DFT results

DFT-r2SCAN gives substitutional Mn on the Al site at the Σ5 (210)[001] symmetric tilt grain boundary in L1₂-ordered Al3Sc (Al-site substitution, d = 1.3 Å from the GB plane, GB area per solute 1.12 nm²) (remark: not checked against measurements) a ΔE_seg from a substitutional site in bulk Al3Sc (negative = attractive) of -0.04 eV.
PBEsol on r2SCAN+rVV10 geometries predicts that a short-circuited Mo(110)/Hf0.5Zr0.5O2(001)/Mo(110) capacitor with a polar Pca2_1 film (film: ordered alloy of 8 cation planes, electrodes: bcc Mo strained to the film, interfaces: abrupt, single domain, P reference: cubic fluorite, added H at top interface: 1/2 per outermost cation, P direction: toward top interface) (remark: not checked against measurements) has a Δ(E_CBM − EF) at the top interface relative to the stoichiometric termination of 0.39 eV.
transition-state theory on r2SCAN+rVV10 predicts that AlCl3 adsorbed on amorphous Si3N4 with surface densities of 4.3 NH2 and 4.3 NH per nm² (1.16 nm² supercell, gas pressure 10 Pa) (remark: not checked against measurements; one patch of a glass that a learned potential made; the slab has a lower form) has a log10(equilibrium coverage) of the molecularly adsorbed species at 250 °C, as a fraction of sites and with reactions neglected of 0.0.
r2SCAN with HSE06 band edges gives a chlorine interstitial (Cl(i)) in anatase TiO2 (remark: a lower state may be missing) an E_ZPL (hole capture, initial charge -1) of 2.10 eV, a Franck–Condon shift for hole capture at charge -1 of 1.17 eV, an average phonon energy ⟨ħω⟩ for hole trapping at a defect of charge -1 of 44 meV, a lower-bound Huang-Rhys factor for capture of a hole by the defect with charge -1 of 26.7, a classical barrier height Eb for nonradiative h⁺ capture at q = -1 of 0.18 eV and a spectral width of the emission at T = 300 K (h⁺ capture, initial q = -1) of 0.64 eV.
PBE0-D3(BJ)//ωB97X-D3(BJ) predicts that the abstraction reaction RuCl4 + H → RuCl3 + HCl in the gas phase (remark: the same calculation in ωB97M-V missed its lab check on activation energies; a ground state's spin is unsure; a far lower saddle may exist) has an activation enthalpy ΔH‡ at 298 K (quartet pathway, relative to isolated reactants) of -170.6 kJ mol⁻¹.
HSE06 ΔSCF on r2SCAN geometries gives a Zn atom (with a share of the trapped electrons; neighbours O at 1.91 and 1.93 Å; nearest metal In at 2.57 Å; 4.62 Å from the defect) at interstitial H (charge -1; as a hydroxyl; nearest metals In at 2.6 Å, Ga at 2.6 Å, Ga at 2.8 Å, In at 2.8 Å and In at 3.1 Å) in a-InGaZnO (In:Ga:Zn = 10:1:1) (remark: not checked against measurements; a learned potential made the glass; it may ionize in a larger cell; metals trap two of the electrons, and in HSE06 such forms are almost never as stable as charge +1; includes a lasting rearrangement of the glass; without the cell's charged background, about 0.2 eV higher per unit of positive charge) a Zn 2p core-level binding energy shift relative to the Zn average in the defect-free film of 0.57 eV.
RPBE//rev-vdW-DF2 predicts that CH2NC(CH3)NC adsorbate on Ni-terminated δ-Ni2Si(100) (lattice axes b < a < c) (remark: the same calculation in rev-vdW-DF2 missed its lab check) has a formation energy E_f with respect to gaseous CH4, NH3 and H2 of 7.31 eV.
PBE0-D3(BJ)/SMD//B3LYP-D4 predicts that water-mediated B–F bond cleavage in aqueous [B(OH)F2–F]⁻ (3 further explicit waters, in pure water, dissociative path) (remark: this method missed its lab check) has a ΔG(separated reactants → reactant complex) at 25 °C of 13.9 kJ mol⁻¹, a ΔG of INT relative to isolated reactants at 25 °C (bond broken, vacated site empty) of 78.8 kJ mol⁻¹ and a ΔG(separated reactants → product complex) at 25 °C of 32.0 kJ mol⁻¹.